Simulation summary

Zn₃Al (space group No. 139), neutral Al-site vacancy (V_Al), 32-atom cell, Zn-rich | r2SCAN meta-GGA | E_form: 0.6 eV
SrCa₂LaRu (space group No. 123), neutral La antisite on the Ru site (La_Ru), 30-atom cell, from the pure elements | r2SCAN+SOC (remark: doubtful: it includes the strain energy of another functional's geometry) | E_form: 1.7 eV
PtAu2 (space group I4/mmm), neutral Pt interstitial, 27-atom cell, Au-rich | AM05 (remark: doubtful: it includes the strain energy of another functional's geometry) | E_form: 5.1 eV
In₁₂GaSn₃ (space group No. 123), neutral Sn antisite on the In site (Sn_In) (site 5 of 5), 32-atom cell, from the pure elements | PET-MAD-S 1.6 (machine-learned potential) | E_form: 0.2 eV
W3Mo5N4 (space group Pmm2), neutral N vacancy (site 2 of 4), 24-atom cell, from the pure elements | r2SCAN meta-GGA | E_form: 0.7 eV
PtNb₂Se₆ (space group No. 12), neutral O interstitial (Oᵢ), 27-atom cell, from the pure elements | rMS-RPBEl (remark: doubtful: it includes the strain energy of another functional's geometry) | E_form: -0.1 eV
Sc3Ir2CoSn3 (space group P-62m), neutral Sn-on-Ir antisite, 27-atom cell, from the pure elements | r2SCAN+rVV10 (remark: doubtful: it includes the strain energy of another functional's geometry) | E_form: 1.3 eV
Ba₅Sr₄Ca₄ (space group No. 2), neutral Ca-site vacancy (V_Ca) (site 1 of 2), 26-atom cell, from the pure elements | PET-OMat-S (machine-learned potential) | E_form: 0.7 eV
Ba₂CuWO₆ (space group No. 139), neutral interstitial O (Oᵢ), 30-atom cell, from the pure elements | r2SCAN+D3(BJ) (remark: doubtful: it includes the strain energy of another functional's geometry) | E_form: 2.1 eV
Pb₄SSeTe₂ (space group No. 166), neutral Se-site vacancy (V_Se), 32-atom cell, from the pure elements | optB88-vdW (remark: doubtful: it includes the strain energy of another functional's geometry) | E_form: 2.4 eV
YAg₆Al₄ (space group No. 187), neutral Al-site vacancy (V_Al) (10-fold site), 33-atom cell, from the pure elements | r2SCAN meta-GGA (remark: doubtful) | E_form: 1.3 eV
MgCdZn₄O₆ (space group No. 143), neutral Zn-site vacancy (V_Zn) (site 2 of 2), 36-atom cell, from the pure elements | DFT-LDA (remark: doubtful: it includes the strain energy of another functional's geometry) | E_form: 6.5 eV